| Formula | Symmetry | Method | Remark | Result |
|---|---|---|---|---|
| ScF3 | Pm-3m | r2SCAN meta-GGA | - | highest phonon frequency ω_max 672 cm⁻¹; maximum longitudinal phonon frequency at the Gamma point 672 cm⁻¹ |
| KLiS | P4/nmm, tetragonal | r2SCAN meta-GGA | - | highest phonon frequency ω_max 438 cm⁻¹; maximum longitudinal phonon frequency at the Gamma point 438 cm⁻¹; phonon band center 211 cm⁻¹; Debye temp. (from avg. phonon frequency) 404 K; largest phonon band gap 33 cm⁻¹; ZPE 39.2 meV per atom |
| Sr3Ca3As4P2 | P-62m, hexagonal | r²SCAN+rVV10 | - | highest phonon frequency ω_max 361 cm⁻¹; phonon band center 158 cm⁻¹; Debye temp. (from avg. phonon frequency) 303 K; largest phonon band gap 90 cm⁻¹; ZPE 29.4 meV per atom; heat capacity per unit mass at constant volume and 298 K 0.380 J/g·K |
| CaAl2Si2-type BaCd2As2 | - | r²SCAN+rVV10 | - | highest phonon frequency ω_max 194 cm⁻¹; maximum longitudinal phonon frequency at the Gamma point 194 cm⁻¹; phonon band center 113 cm⁻¹; Debye temp. (from avg. phonon frequency) 218 K; largest phonon band gap 14 cm⁻¹; ZPE 21.1 meV per atom |
| Mn2TiS6 | P-3m1, trigonal | r²SCAN+rVV10 | has imaginary modes; may be too low, without LO-TO splitting | highest phonon frequency ω_max 408 cm⁻¹ |
| ordered InSb0.5P0.5 | I-42d, tetragonal | r²SCAN+rVV10 | - | highest phonon frequency ω_max 327 cm⁻¹; maximum longitudinal phonon frequency at the Gamma point 327 cm⁻¹; phonon band center 160 cm⁻¹; Debye temp. (from avg. phonon frequency) 308 K; largest phonon band gap 102 cm⁻¹; ZPE 29.8 meV per atom |
| Ca2CrNbO6 | P21/c, monoclinic | r²SCAN+U | - | highest phonon frequency ω_max 805 cm⁻¹; phonon band center 357 cm⁻¹; Debye temp. (from avg. phonon frequency) 684 K; largest phonon band gap 130 cm⁻¹; ZPE 66.4 meV per atom; heat capacity per unit mass at constant volume and 298 K 0.599 J/g·K |
| Rb2HgSnTe4 | I-42m, tetragonal | r²SCAN+rVV10 | - | highest phonon frequency ω_max 196 cm⁻¹; maximum longitudinal phonon frequency at the Gamma point 196 cm⁻¹; phonon band center 86 cm⁻¹; Debye temp. (from avg. phonon frequency) 166 K; largest phonon band gap 41 cm⁻¹; ZPE 16.1 meV per atom |
| Y2SnSe4 | C2/m, monoclinic | r²SCAN+rVV10 | - | highest phonon frequency ω_max 239 cm⁻¹; maximum longitudinal phonon frequency at the Gamma point 239 cm⁻¹; phonon band center 123 cm⁻¹; Debye temp. (from avg. phonon frequency) 235 K; largest phonon band gap 0 cm⁻¹; ZPE 22.8 meV per atom |
| dolomite-type SrSn(BO3)2 | R-3, rhombohedral | r2SCAN meta-GGA | - | highest phonon frequency ω_max 1392 cm⁻¹; maximum longitudinal phonon frequency at the Gamma point 1392 cm⁻¹; phonon band center 517 cm⁻¹; Debye temp. (from avg. phonon frequency) 992 K; largest phonon band gap 253 cm⁻¹; ZPE 96.2 meV per atom |
| Mg2InMoO6 | P1, triclinic | r²SCAN+U | - | highest phonon frequency ω_max 798 cm⁻¹; maximum longitudinal phonon frequency at the Gamma point 798 cm⁻¹; phonon band center 370 cm⁻¹; Debye temp. (from avg. phonon frequency) 710 K; largest phonon band gap 35 cm⁻¹; ZPE 68.9 meV per atom |
| CoPtF6 | P-31c | r²SCAN+U | - | highest phonon frequency ω_max 631 cm⁻¹; phonon band center 305 cm⁻¹; Debye temp. (from avg. phonon frequency) 586 K; largest phonon band gap 163 cm⁻¹; ZPE 56.8 meV per atom; heat capacity per unit mass at constant volume and 298 K 0.441 J/g·K |
| MnSc2S4 | Fd-3m | r2SCAN meta-GGA | - | highest phonon frequency ω_max 390 cm⁻¹; maximum longitudinal phonon frequency at the Gamma point 388 cm⁻¹; phonon band center 220 cm⁻¹; Debye temp. (from avg. phonon frequency) 422 K; largest phonon band gap 0 cm⁻¹; ZPE 40.9 meV per atom |
| C2H6O2 | P212121 | r²SCAN+rVV10 | - | highest phonon frequency ω_max 3360 cm⁻¹; maximum longitudinal phonon frequency at the Gamma point 3360 cm⁻¹; phonon band center 1285 cm⁻¹; Debye temp. (from avg. phonon frequency) 2465 K; largest phonon band gap 1462 cm⁻¹; ZPE 239.0 meV per atom |
| ZnIn2Te2Se2 | P1 | r²SCAN+rVV10 | - | highest phonon frequency ω_max 225 cm⁻¹; maximum longitudinal phonon frequency at the Gamma point 225 cm⁻¹; phonon band center 126 cm⁻¹; Debye temp. (from avg. phonon frequency) 241 K; largest phonon band gap 14 cm⁻¹; ZPE 23.4 meV per atom |
| NiMnF6 | R-3, rhombohedral | r²SCAN+U | - | highest phonon frequency ω_max 710 cm⁻¹; maximum longitudinal phonon frequency at the Gamma point 707 cm⁻¹; phonon band center 327 cm⁻¹; Debye temp. (from avg. phonon frequency) 628 K; largest phonon band gap 110 cm⁻¹; ZPE 60.9 meV per atom |
| FeSn(BO3)2 | P-1, triclinic | r²SCAN+U | - | highest phonon frequency ω_max 1388 cm⁻¹; maximum longitudinal phonon frequency at the Gamma point 1388 cm⁻¹; phonon band center 535 cm⁻¹; Debye temp. (from avg. phonon frequency) 1027 K; largest phonon band gap 269 cm⁻¹; ZPE 99.6 meV per atom |
| BaSrTi2N4 | P4mm, tetragonal | r2SCAN meta-GGA | - | highest phonon frequency ω_max 836 cm⁻¹; maximum longitudinal phonon frequency at the Gamma point 836 cm⁻¹; phonon band center 336 cm⁻¹; Debye temp. (from avg. phonon frequency) 645 K; largest phonon band gap 23 cm⁻¹; ZPE 62.5 meV per atom |
| gadolinium niobate | C2/c, monoclinic | r2SCAN meta-GGA | - | highest phonon frequency ω_max 833 cm⁻¹; maximum longitudinal phonon frequency at the Gamma point 825 cm⁻¹; phonon band center 355 cm⁻¹; Debye temp. (from avg. phonon frequency) 681 K; largest phonon band gap 51 cm⁻¹; ZPE 66.0 meV per atom |
| Na6MnS4 | P63mc, hexagonal | r2SCAN meta-GGA | - | highest phonon frequency ω_max 334 cm⁻¹; maximum longitudinal phonon frequency at the Gamma point 334 cm⁻¹; phonon band center 172 cm⁻¹; Debye temp. (from avg. phonon frequency) 330 K; largest phonon band gap 30 cm⁻¹; ZPE 32.0 meV per atom |
| ordered Ge0.5Si0.5 | P-3m1, trigonal | r2SCAN meta-GGA | - | highest phonon frequency ω_max 490 cm⁻¹; phonon band center 262 cm⁻¹; Debye temp. (from avg. phonon frequency) 502 K; largest phonon band gap 50 cm⁻¹; ZPE 48.6 meV per atom; heat capacity per unit mass at constant volume and 298 K 0.425 J/g·K |
| BaGa2Sb2O7 | R32, rhombohedral | r2SCAN meta-GGA | - | highest phonon frequency ω_max 921 cm⁻¹; maximum longitudinal phonon frequency at the Gamma point 921 cm⁻¹; phonon band center 323 cm⁻¹; Debye temp. (from avg. phonon frequency) 620 K; largest phonon band gap 192 cm⁻¹; ZPE 60.1 meV per atom |
| Sr2Pd3O8 | R-3m, rhombohedral | r2SCAN meta-GGA | - | highest phonon frequency ω_max 660 cm⁻¹; maximum longitudinal phonon frequency at the Gamma point 658 cm⁻¹; phonon band center 363 cm⁻¹; Debye temp. (from avg. phonon frequency) 696 K; largest phonon band gap 13 cm⁻¹; ZPE 67.5 meV per atom |
| Pd4Se | P-421c, tetragonal | r2SCAN meta-GGA | - | highest phonon frequency ω_max 221 cm⁻¹; phonon band center 129 cm⁻¹; Debye temp. (from avg. phonon frequency) 248 K; largest phonon band gap 28 cm⁻¹; ZPE 24.0 meV per atom; heat capacity per unit mass at constant volume and 298 K 0.238 J/g·K |
| Tl6SBr4 | P4/mnc, tetragonal | r²SCAN+rVV10 | - | highest phonon frequency ω_max 228 cm⁻¹; maximum longitudinal phonon frequency at the Gamma point 221 cm⁻¹; phonon band center 69 cm⁻¹; Debye temp. (from avg. phonon frequency) 132 K; largest phonon band gap 66 cm⁻¹; ZPE 12.8 meV per atom |
| Ba3P4O13 | P-1 | r2SCAN meta-GGA | - | highest phonon frequency ω_max 1265 cm⁻¹; maximum longitudinal phonon frequency at the Gamma point 1265 cm⁻¹; phonon band center 466 cm⁻¹; Debye temp. (from avg. phonon frequency) 893 K; largest phonon band gap 121 cm⁻¹; ZPE 86.6 meV per atom |
| antifluorite Na2S | Fm-3m | r2SCAN meta-GGA | - | highest phonon frequency ω_max 296 cm⁻¹; maximum longitudinal phonon frequency at the Gamma point 296 cm⁻¹; phonon band center 175 cm⁻¹; Debye temp. (from avg. phonon frequency) 336 K; largest phonon band gap 0 cm⁻¹; ZPE 32.6 meV per atom |
| MgHg2CdSe4 | I-42m, tetragonal | r²SCAN+rVV10 | - | highest phonon frequency ω_max 294 cm⁻¹; maximum longitudinal phonon frequency at the Gamma point 294 cm⁻¹; phonon band center 130 cm⁻¹; Debye temp. (from avg. phonon frequency) 249 K; largest phonon band gap 87 cm⁻¹; ZPE 24.1 meV per atom |
| Ca2CrO4Cl | Pbcm, orthorhombic | r²SCAN+U | - | highest phonon frequency ω_max 931 cm⁻¹; maximum longitudinal phonon frequency at the Gamma point 918 cm⁻¹; phonon band center 331 cm⁻¹; Debye temp. (from avg. phonon frequency) 636 K; largest phonon band gap 257 cm⁻¹; ZPE 61.6 meV per atom |
| NiSbAsO6 | P-31c, trigonal | r²SCAN+U | - | highest phonon frequency ω_max 734 cm⁻¹; maximum longitudinal phonon frequency at the Gamma point 734 cm⁻¹; phonon band center 422 cm⁻¹; Debye temp. (from avg. phonon frequency) 809 K; largest phonon band gap 15 cm⁻¹; ZPE 78.4 meV per atom |
| LiGdMnO3 | Cmcm | r²SCAN+U | has imaginary modes; may be too low, without LO-TO splitting | highest phonon frequency ω_max 643 cm⁻¹ |
| Cs2NaScP2 | Ibam | r²SCAN+rVV10 | - | highest phonon frequency ω_max 350 cm⁻¹; maximum longitudinal phonon frequency at the Gamma point 350 cm⁻¹; phonon band center 153 cm⁻¹; Debye temp. (from avg. phonon frequency) 293 K; largest phonon band gap 13 cm⁻¹; ZPE 28.4 meV per atom |